Simulation summary

HSE06 on r2SCAN geometries gives an O atom (bonded to 2 Ga and 1 Zn; 3.32 Å from the defect) at interstitial H (charge -1; as a hydroxyl; nearest metals Ga at 2.4 Å, In at 2.7 Å, Ga at 3.0 Å, Ga at 3.3 Å and Ga at 3.4 Å) in amorphous multicomponent oxide with In, Ga and Zn cations in a mole ratio of 1:4:1 (remark: such values missed their lab check; a learned potential made the glass; metals trap two of the electrons, and in HSE06 such forms are almost never as stable as charge +1; includes a lasting rearrangement of the glass) a ¹⁷O quadrupole coupling C_Q (eQV_zz/h) of 4.92 MHz. r2SCAN predicts that an O atom (bonded to 2 In and 1 Zn; 3.35 Å from the defect) at an O vacancy holding one H (charge -1; as H on metal; the missing O was bonded to 2 In and 2 Zn; nearest metals Zn at 1.8 Å, Zn at 2.0 Å, In at 2.1 Å, In at 2.6 Å and Zn at 3.8 Å) in amorphous InGaZnO4 (remark: such values missed their lab check; a learned potential made the glass; it may ionize in a larger cell; metals trap two of the electrons, and in HSE06 such forms are almost never as stable as charge +1) has a ¹⁷O quadrupole coupling C_Q (eQV_zz/h) of 2.65 MHz and an electric field gradient asymmetry parameter of 0.24.